Calculated properties

| Formula | Case | Method | Remark | Result |
|---|---|---|---|---|
| reaction [Pt(C3H4N2)(H2O)3]²⁺ + C3H4N2 ⇌ [Pt(C3H4N2)2(H2O)2]²⁺ + H2O in aqueous solution | ligand, in any protonation state: imidazole | DLPNO-CCSD(T)/CBS//B3LYP-D4 plus ωB97M-V/SMD solvation with no outer waters | the same calculation in ωB97M-V/SMD missed its lab check; the method's mean absolute error on like measurements is 9.5 log units | log10 of the binding constant at 25 °C 16.1 |
| [Ga(C3H4N2)2(H2O)4]³⁺ + C3H4N2 ⇌ [Ga(C3H4N2)3(H2O)3]³⁺ + H2O in water | ligand, in any protonation state: imidazole | LC-ωPBE-D3(BJ)/SMD//B3LYP-D4 with no outer waters | the same calculation in ωB97M-V/SMD missed its lab check; the method's mean absolute error on like measurements is 10.4 log units | log10 of the binding constant at 25 °C 7.7 |
| the aqueous equilibrium [Zn(C3H4N2)2(H2O)4]²⁺ + C3H4N2 ⇌ [Zn(C3H4N2)3(H2O)3]²⁺ + H2O | ligand, in any protonation state: imidazole | ωB97M-V/SMD//B3LYP-D4 with no outer waters | this method missed its lab check; the method's mean absolute error on like measurements is 9.3 log units | log10 of the binding constant at 25 °C 2.8; standard Gibbs energy of reaction at 25 °C -16.1 kJ/mol |
| [Cr(NH2OH)(H2O)5]³⁺ + NH2OH ⇌ [Cr(NH2OH)2(H2O)4]³⁺ + H2O in water | ligand, in any protonation state: hydroxylamine | r²SCAN-D4/SMD//B3LYP-D4 with 12 explicit outer waters | the same calculation in ωB97M-V/SMD missed its lab check; the method's mean absolute error on like measurements is 2.9 log units | log10 of the binding constant at 25 °C 5.4 |
| [VO(H2O)5]²⁺(aq) + C2H4O7P2⁴⁻(aq) ⇌ [VO(C2H5O7P2)(OH)(H2O)2]²⁻(aq) + 2 H2O | ligand, in any protonation state: 1-hydroxyethane-1,1-diphosphonate | r²SCAN-D4/SMD//B3LYP-D4 with no outer waters | the same calculation in ωB97M-V/SMD missed its lab check; the method's mean absolute error on like measurements is 10.1 log units | log10 of the binding constant at 25 °C 44.6 |
| [Pd(CH3N5)(OH)(H2O)2]⁺(aq) + CH2N5⁻(aq) ⇌ [Pd(CH2N5)(CH3N5)(OH)(H2O)](aq) + H2O | ligand, in any protonation state: 5-aminotetrazolate | ωB97M-V/SMD//B3LYP-D4 with 12 explicit outer waters plus a DLPNO-CCSD(T) correction found without them | the same calculation in ωB97M-V/SMD missed its lab check; the method's mean absolute error on like measurements is 2.3 log units | log10 of the binding constant at 25 °C 9.0 |
| the aqueous equilibrium [Au(C3H3O4)(OH)(H2O)2]⁺ + C3H2O4²⁻ ⇌ [Au(C3H2O4)2]⁻ + 3 H2O | ligand, in any protonation state: malonate | ωB97M-V/SMD//B3LYP-D4 with 12 explicit outer waters plus a DLPNO-CCSD(T) correction found without them | the same calculation in ωB97M-V/SMD missed its lab check; the method's mean absolute error on like measurements is 2.3 log units | log10 of the binding constant at 25 °C 10.1 |
| reaction [Sc(H2O)7]³⁺ + C6H5O7³⁻ = [Sc(C6H5O7)(H2O)4] + 3 H2O in water | ligand, in any protonation state: citrate | ωB97M-V/C-PCM//B3LYP-D4 with no outer waters | the same calculation in ωB97M-V/SMD missed its lab check | log10 of the binding constant at 25 °C 50.0 |
| [Fe(H2O)6]²⁺(aq) + C10H12N2O8⁴⁻(aq) ⇌ [Fe(C10H12N2O8)]²⁻(aq) + 6 H2O | ligand, in any protonation state: ethylenediaminetetraacetate | r²SCAN-D4/SMD//B3LYP-D4 with 12 explicit outer waters | the same calculation in ωB97M-V/SMD missed its lab check; the method's mean absolute error on like measurements is 2.9 log units | log10 of the binding constant at 25 °C 33.1 |